Computed values

r2SCAN meta-GGA gives a (10-2) slab of monoclinic ordered NiSn₀.₇₅Si₀.₂₅ (space group P2₁/m) (treated as non-magnetic) a surface energy σ of 1.2 J m-2.
r2SCAN meta-GGA gives tetragonal ScNbSi (space group P4/nmm) (remark: the magnetic order is undecided) a site magnetic moment (max.) of 0.25 Bohr magnetons, a net magnetization of 0.12 T, a magnitude of the spin polarisation P at the Fermi energy of 16 % and a min(E_non-FM) − E_FM of 3 meV per magnetic atom.
the study of adsorption in HSE06 (starting from r2SCAN's structures) gives the (010) surface of NiWO4 (space group P2/c) an energy of adsorption of OH from the Heyd–Scuseria–Ernzerhof (HSE06) functional of 2.11 eV.
the study of a defect (r2SCAN, against HSE06's band edges, with one trapped carrier's self-interaction removed) gives Al at an interstitial site (Alᵢ) in monoclinic SnNbO₄ (space group Cm) a defect formation energy at mid-gap under the most favorable growth conditions of 0.81 eV and a formation energy of the interstitial with the Fermi level at midgap, referenced to the pure element of -3.29 eV.
r2SCAN meta-GGA gives orthorhombic Ba₃Cu₄Sb₄ (space group Immm) a magnetization M of 0.0 μB/atom.
r2SCAN+rVV10 gives half-Heusler MgAuSn (space group F-43m) a modulus of rigidity of 33 GPa and a Young's modulus of 87 GPa.
HSE06 hybrid DFT gives SrCdSbH (space group P3m1) a computed minimum direct band gap of 1.99 eV.
r2SCAN+U gives tetragonal Ca₁₅Cu₁₆FeO₃₂ (space group I4/mmm) a density of 4.90 g/cc and an E_compound − E_competing phases of 43 meV per atom.
r2SCAN meta-GGA gives tetragonal Zr₄CN (space group I4₁md) a magnetization M of 0.0 μB/atom.
GW (G0W0@r2SCAN) gives orthorhombic BaNd₂S₄ (space group Pnma) (remark: 4f levels left out) a computed bandgap energy of 3.0 eV.
r2SCAN meta-GGA predicts that cubic Ti₆AuZn (space group Fm-3m) (remark: the magnetic order is undecided) has a site magnetic moment (max.) of 0.85 Bohr magnetons, a net magnetization of 0.19 T, a magnitude of the spin polarisation P at the Fermi energy of 23 % and a min(E_non-FM) − E_FM of -2 meV per magnetic atom.
r2SCAN+U gives monoclinic Tl₂Mn₃F₈ (space group C2/m) (remark: the magnetic order is undecided) a site magnetic moment (max.) of 4.25 Bohr magnetons, a net magnetization of 0.76 T and a min(E_non-FM) − E_FM of 0.0 meV per magnetic atom.